Relaxed structures from a DFT study of interstitial H near the interface of Al2O3 on Si(001)

They can include metastable forms and reference structures, such as a clean host or a free molecule. Learned potentials proposed many of the starting structures, and made any amorphous part.

A periodic cell (Al108H9O186Si208, charge +1), relaxed in HSE06:
511
Lattice="10.8885 10.8885 0 -10.8885 10.8885 0 0.0498 0.3116 31.9149" pbc="T T T"
O 1.425 4.23 0.084
O -6.871 7.087 0.13
O 4.018 7.088 0.131
O 1.424 15.112 0.085
Si 0.221 5.292 0.544
Si -5.794 5.92 0.539
Si 5.096 5.923 0.543
Si -4.889 10.423 0.508
Si 6 10.425 0.502
Si 0.221 16.176 0.544
Si -2.523 2.586 0.553
Si -2.518 13.471 0.553
Si -0.2 0.459 0.688
Si 2.541 3.181 0.726
Si -7.866 8.243 0.732
Si 3.023 8.245 0.729
Si -3.16 8.766 0.664
Si 7.727 8.768 0.663
Si -0.195 11.347 0.682
Si 2.542 14.066 0.726
Si 1.369 6.955 1.821
Si -4.017 12.223 1.841
Si 6.869 12.223 1.841
Si 1.369 17.84 1.822
Si -1.339 4.169 1.891
Si -4.099 6.975 1.85
Si 6.79 6.978 1.852
Si -1.398 9.709 1.889
Si 9.487 9.709 1.893
Si -1.338 15.055 1.892
Si 1.415 1.549 1.988
Si 4.098 4.338 1.988
Si -6.588 9.668 2.006
Si 4.301 9.67 2.002
Si 1.415 12.436 1.99
Si 4.098 15.226 1.987
Si -2.699 5.594 3.177
Si 0.027 8.318 3.183
Si -8.052 11.037 3.246
Si 2.837 11.036 3.247
Si -5.375 13.723 3.155
Si 5.513 13.723 3.156
Si -2.698 16.482 3.177
Si 0.026 19.205 3.183
Si -0.008 2.86 3.34
Si 2.701 5.656 3.32
Si -0.007 13.747 3.342
Si 2.702 16.542 3.321
Si -5.356 8.265 3.385
Si 5.531 8.268 3.383
Si -2.685 11.028 3.357
Si 8.2 11.029 3.359
Si -4.039 4.212 4.551
Si -1.337 6.959 4.566
Si -9.474 9.668 4.56
Si 1.416 9.668 4.561
Si -6.735 12.424 4.602
Si 4.154 12.423 4.603
Si -4.039 15.101 4.55
Si -1.338 17.847 4.567
Si -1.331 1.501 4.697
Si 1.376 4.246 4.651
Si -6.789 6.954 4.683
Si 4.099 6.955 4.681
Si -4.01 9.64 4.71
Si 6.876 9.642 4.711
Si -1.33 12.387 4.699
Si 1.378 15.132 4.654
Si 0.07 0.122 5.971
Si -2.702 2.891 5.992
Si 2.768 2.872 5.97
Si -5.399 5.555 5.957
Si 0.017 5.615 5.979
Si 5.488 5.557 5.955
Si -8.145 8.333 5.991
Si -2.645 8.282 6.019
Si 2.745 8.333 5.992
Si -5.401 11.046 5.992
Si 0.072 11.008 5.973
Si 5.486 11.046 5.995
Si -2.703 13.78 5.99
Si 2.769 13.758 5.973
Si 0.016 16.502 5.979
Si -2.647 19.171 6.019
Si 1.414 1.495 7.332
Si -1.329 4.244 7.344
Si 4.131 4.222 7.327
Si -4.039 6.916 7.337
Si 6.844 6.918 7.337
Si 1.396 6.961 7.346
Si -6.775 9.682 7.344
Si -1.279 9.659 7.346
Si 4.113 9.681 7.347
Si 1.416 12.38 7.336
Si -1.331 15.132 7.344
Si 4.134 15.107 7.329
Si 1.395 17.85 7.345
Si -1.282 20.552 7.343
Si -4.042 12.405 7.357
Si 6.847 12.404 7.359
Si 0.037 2.858 8.687
Si -2.677 5.586 8.72
Si 2.78 5.587 8.684
Si -5.401 8.302 8.683
Si 0.057 8.316 8.721
Si 5.485 8.302 8.689
Si -8.131 11.026 8.711
Si -2.649 11.03 8.688
Si 2.757 11.02 8.717
Si 8.237 11.029 8.693
Si 0.035 13.744 8.685
Si -5.412 13.769 8.701
Si 5.478 13.764 8.706
Si -2.682 16.476 8.716
Si 2.778 16.472 8.681
Si 0.054 19.209 8.716
Si 1.41 4.221 10.029
Si -4.012 9.659 10.031
Si 6.873 9.659 10.038
Si -6.765 12.393 10.037
Si 4.127 12.385 10.041
Si 1.407 15.108 10.026
Si -1.311 1.5 10.084
Si -4.033 4.218 10.068
Si -6.746 6.931 10.057
Si 4.136 6.937 10.067
Si -1.314 6.967 10.059
Si -9.489 9.671 10.089
Si 1.398 9.666 10.099
Si -1.312 12.386 10.085
Si -4.04 15.113 10.065
Si -1.323 17.865 10.052
Si -2.702 2.848 11.443
Si -5.35 5.602 11.435
Si 0.056 5.596 11.378
Si -8.119 8.284 11.409
Si -2.667 8.315 11.436
Si 2.763 8.283 11.429
Si 8.215 8.314 11.445
Si -5.354 11.06 11.356
Si 5.531 11.052 11.37
Si -8.136 13.731 11.39
Si -2.706 13.741 11.432
Si 2.742 13.718 11.383
Si -5.35 16.498 11.44
Si 0.044 16.49 11.361
Si 0.036 0.133 11.473
Si 0.031 11.018 11.479
Si -1.327 4.262 12.715
Si -6.691 9.672 12.652
Si 4.187 9.676 12.674
Si 4.168 15.044 12.674
Si -6.723 15.066 12.69
Si -1.346 15.171 12.701
Si -3.968 6.948 12.84
Si 1.383 6.92 12.793
Si -9.477 12.396 12.809
Si -4.051 12.37 12.827
Si 1.405 12.394 12.816
Si 6.844 12.36 12.837
Si 1.383 17.814 12.762
Si -1.363 9.671 12.856
Si 9.527 9.682 12.85
Si -3.985 17.848 12.857
Si 2.832 5.508 14.018
Si -7.999 10.988 14.041
Si 2.802 16.368 13.975
Si -0.033 2.911 14.085
Si -5.338 8.418 14.082
Si 5.525 8.414 14.11
Si 2.86 10.976 14.064
Si -0.056 13.816 14.056
Si -2.591 5.559 14.216
Si -0.017 8.259 14.177
Si 5.448 13.736 14.158
Si -5.421 13.762 14.156
Si -2.605 16.452 14.221
Si -0.006 19.15 14.155
Si -2.732 11.039 14.27
Si 8.162 11.027 14.291
Si -6.691 6.899 15.181
Si 4.156 6.958 15.273
Si -9.429 9.67 15.329
Si 1.458 4.17 15.373
Si 1.442 9.651 15.363
Si 1.436 15.058 15.358
Si -6.765 12.365 15.533
Si -1.393 12.539 15.531
Si -4.045 15.087 15.534
Si 6.868 15.052 15.494
Si -1.369 1.622 15.564
Si 4.099 12.357 15.555
Si -1.291 6.915 15.702
Si -4.108 9.681 15.707
Si 6.766 9.684 15.715
Si -1.288 17.828 15.676
Si -10.375 11.468 16.441
Si 0.464 11.474 16.399
Si 2.657 18.928 16.461
Si -5.175 5.842 16.61
Si 2.668 8.114 16.624
Si -8.692 13.159 16.575
Si 2.151 13.158 16.565
Si 5.708 5.905 16.655
Si 0.508 16.672 16.748
Si 0.526 5.772 16.775
Si -2.926 8.088 17.034
Si 7.962 13.614 17.05
Si -2.908 18.998 17.02
Si -5.286 11.334 17.083
Si 5.598 11.329 17.093
Si -2.937 13.619 17.055
O 1.593 17.884 17.131
O 1.566 6.994 17.16
O -4.11 6.934 17.286
O -4.025 17.806 17.291
O -3.923 12.265 17.517
O 6.968 12.28 17.509
H -6.298 8.238 17.658
O -7.2 8.594 17.745
H 4.903 16.188 17.718
H 4.941 5.345 17.783
O 3.578 8.702 17.805
H 0.153 11.183 17.828
H -10.586 11.107 17.889
O 0.459 4.996 18.217
O -8.641 13.192 18.237
O 2.156 13.239 18.225
O 0.421 15.935 18.204
O -2.412 8.736 18.413
O 8.546 8.773 18.372
O -2.622 3.39 18.46
O -2.642 14.223 18.497
O -5.728 11.244 18.703
O 5.187 11.285 18.722
Al 1.034 14.496 19.245
Al 1.12 3.579 19.265
O -9.033 9.869 19.338
O 1.486 10.017 19.295
Al -9.183 11.672 19.297
Al 1.586 11.728 19.288
Al -3.856 11.779 19.407
Al 7.017 11.8 19.413
Al 3.708 8.269 19.465
O 2.54 4.648 19.59
O 5.41 7.609 19.627
O -5.597 7.72 19.569
Al -7.422 8.532 19.574
O -2.117 11.478 19.62
O 8.778 11.522 19.603
O 2.456 15.543 19.615
O 0.403 1.975 19.678
O 0.314 12.925 19.674
O -3.045 5.676 19.832
Al 1.162 6.018 19.753
O -5.437 15.571 19.848
O 5.36 15.648 19.803
Al 1.122 16.899 19.774
Al 8.655 9.649 19.912
O -2.976 16.503 19.87
Al -4.724 6.244 19.963
O 2.231 7.46 20.006
Al -2.276 9.627 19.956
O 2.197 18.324 20.042
Al -3.285 3.827 20.132
O -0.213 7.17 20.086
Al -4.63 17.051 20.055
O -0.22 18.08 20.111
Al -3.311 14.664 20.167
O -4.036 10.178 20.318
O 6.914 10.17 20.281
O -4.347 13.153 20.337
O 6.563 13.225 20.289
Al 0.839 8.761 20.359
Al 4.424 11.12 20.399
Al 0.843 19.61 20.403
Al -6.364 11.164 20.46
O -7.945 11.956 20.526
O 2.877 11.954 20.496
Al -1.046 1.623 20.613
Al 3.929 4.422 20.595
O 0.334 4.624 20.586
Al -1.076 12.488 20.64
Al 3.876 15.335 20.58
O 0.223 15.541 20.563
Al -1.815 6.662 20.674
O 4.279 9.424 20.68
Al -1.786 17.511 20.721
O -0.651 20.57 20.72
O -6.627 9.487 20.803
O -0.732 9.607 20.808
Al -4.924 8.713 21.002
Al 6.012 8.747 20.953
O -1.827 3.156 21.12
O -2.824 8.138 21.093
O -2.782 19.023 21.073
O -1.857 14.003 21.167
O 4.125 13.933 21.619
O -4.839 6.712 21.725
O -6.737 13.932 21.66
O 6.129 6.614 21.801
O 5.243 11.633 21.89
O -0.291 0.943 22.041
O 3.421 5.501 22.009
O -5.665 11.65 22.007
O -0.276 11.811 22.037
Al 2.796 12.813 22.047
Al 5.847 13.407 22.045
O 6.923 14.977 22.024
O 3.389 16.397 22.007
Al -0.459 4.473 22.13
O 1.37 9.195 22.114
Al -8.035 12.784 22.096
Al -5.032 13.398 22.124
O -3.965 14.942 22.069
O 1.365 20.091 22.118
O -1.82 5.704 22.186
Al -0.453 15.322 22.156
O -1.812 16.573 22.244
O 1.565 3.095 22.411
O 1.519 14.024 22.37
Al -0.248 10.03 22.517
Al -0.255 20.942 22.511
O 6.233 9.154 22.716
Al 4.635 17.381 22.732
Al 4.668 6.473 22.76
O -4.677 9.16 22.764
Al -2.558 3.14 22.933
Al -2.686 8.459 22.897
Al 8.19 8.46 22.884
Al 6.676 10.953 22.89
O 7.368 12.582 22.873
Al 2.18 4.648 22.978
O 0.722 5.617 23.04
Al -4.221 10.942 22.961
O -3.52 12.567 22.952
Al -2.558 14.013 22.978
Al 2.166 15.544 22.984
O 0.713 16.508 23.041
Al -3.665 5.587 23.084
Al -3.659 16.469 23.111
O -0.898 19.201 23.14
O 3.997 7.979 23.247
O -0.896 8.307 23.192
O 8.365 10.237 23.229
O -6.921 7.98 23.269
O -2.534 10.228 23.255
O -8.714 11.746 23.327
O 2.167 11.79 23.316
O -0.812 3.19 23.401
Al -8.471 8.79 23.429
Al 2.436 8.773 23.405
O -0.814 14.051 23.438
Al 0.444 1.831 23.489
Al 0.425 12.682 23.512
O -3.243 7.151 23.944
O 5.49 16.462 23.934
Al 0.006 17.895 23.94
Al 0.03 7.002 23.951
O -5.594 13.632 24.001
O 5.301 13.637 23.951
O -5.394 16.465 23.996
O -3.231 18.051 23.958
O -0.141 10.829 24.241
O -0.135 21.708 24.236
O -2.919 4.365 24.279
Al -5.913 9.184 24.295
Al 4.986 9.196 24.27
O -2.921 15.246 24.311
O 2.993 4.166 24.447
O 2.992 15.04 24.433
O -5.157 10.83 24.542
O 5.743 10.845 24.473
O 1.482 7.845 24.575
O 1.449 18.745 24.576
O 3.215 9.777 24.693
Al -6.134 15.11 24.727
Al 4.758 15.11 24.689
O -7.694 9.754 24.751
Al -1.751 10.485 24.841
Al 9.138 10.496 24.83
Al -8.758 11.34 25.091
Al 2.162 11.338 25.075
Al -5.814 12.319 25.117
Al 5.094 12.329 25.075
O 1.047 2.074 25.271
O 1.057 12.945 25.288
O -0.618 6.15 25.35
O -0.622 17.047 25.352
Al -2.008 5.065 25.58
Al -3.49 7.681 25.645
O -5.18 8.28 25.646
O 5.71 8.307 25.638
Al -2.008 15.961 25.597
Al 7.399 7.692 25.651
O -2.336 9.045 25.686
O 8.554 9.059 25.68
O -7.451 12.469 25.687
O 3.463 12.47 25.666
Al 2.339 14.04 25.845
Al 2.33 3.16 25.852
Al 2.003 8.438 26.206
O -2.349 11.484 26.191
O 8.548 11.499 26.179
Al 2.005 19.342 26.199
O -3.156 6.1 26.432
O -9.456 10.237 26.447
O 1.458 10.225 26.433
O -3.159 16.996 26.439
O -6.386 15.242 26.498
O 4.515 15.248 26.467
O 1.854 4.898 26.596
O -5.017 12.906 26.589
O 5.886 12.913 26.555
O 1.86 15.785 26.591
O -1.017 4.225 26.805
O 3.475 7.442 26.759
O -1.011 15.119 26.811
O 3.471 18.331 26.756
Al 0.278 5.746 26.922
Al 0.286 16.644 26.918
Al 3.404 5.71 27.073
Al 3.414 16.599 27.059
O 0.801 7.52 27.178
Al -3.533 12.259 27.196
Al 7.36 12.265 27.183
O 0.804 18.418 27.179
Al -2.658 9.763 27.349
Al 8.232 9.766 27.346
Al -5.693 8.116 27.421
Al 5.197 8.12 27.417
O -3.629 8.289 27.659
O 7.258 8.292 27.651
Al 0.427 10.865 27.746
O -8.128 13.775 27.729
Al -6.152 13.764 27.703
O 2.776 13.774 27.709
Al 4.748 13.765 27.676
Al -10.475 10.865 27.764
O -0.943 9.732 27.928
O -0.954 20.62 27.942
Al -1.212 2.989 28
Al -1.208 13.876 27.997
Al -3.263 6.591 28.16
O -3.828 10.886 28.229
O 7.06 10.891 28.214
O -2.917 13.542 28.179
O 7.968 13.541 28.178
Al -3.264 17.483 28.166
O -0.267 1.53 28.338
O -5.221 6.549 28.26
O 5.666 6.554 28.266
O -0.26 12.416 28.327
O -6.189 9.43 28.382
O 4.701 9.431 28.382
O -1.446 6.895 28.529
Al -0.248 8.145 28.471
O -1.448 17.787 28.534
Al -0.247 19.033 28.474
O 0.51 5.233 28.683
O 0.517 16.131 28.679
Al 1.912 4.205 28.823
O 3.33 5.283 28.846
O -6.449 12.25 28.8
O 4.452 12.251 28.778
Al 1.916 15.097 28.8
O 3.336 16.168 28.83
O -9.084 10.958 28.947
O 1.814 10.96 28.935
Al 2.724 12.446 28.944
Al -8.177 12.443 28.959
O -5.271 14.678 28.968
O 5.62 14.677 28.952
Al -5.427 10.754 29.136
Al 5.467 10.757 29.128
O -2.918 5.233 29.288
O -2.915 16.12 29.287
Al 5.014 5.412 29.423
Al 5.014 16.296 29.416
Al -3.587 14.535 29.538
Al 7.3 14.534 29.536
Al -1.07 5.419 29.625
Al -1.065 16.308 29.621
O -0.986 3.521 29.686
O -0.975 14.409 29.68
O 1.65 2.72 29.873
O 0.559 8.626 29.86
O 1.662 13.612 29.853
O 0.555 19.51 29.868
Al -0.025 2.093 30.18
Al -0.012 12.982 30.169
Al -9.486 9.959 30.389
Al 1.41 9.963 30.378
O 5.713 10.911 30.847
O -5.18 10.905 30.854
O -10.482 11.346 31.045
O 0.417 11.351 31.038
O -5.366 16.462 31.042
O 5.515 16.456 31.038
O -0.594 6.012 31.178
H -2.687 8.697 31.2
H 8.204 8.696 31.2
O -3.344 14.063 31.161
O 7.538 14.063 31.161
O -0.593 16.895 31.178
O -8.29 9.606 31.526
O 2.602 9.606 31.519
H -7.504 13.743 31.556
H 3.381 13.736 31.556
O -1.101 2.002 31.892
O -1.096 12.89 31.89
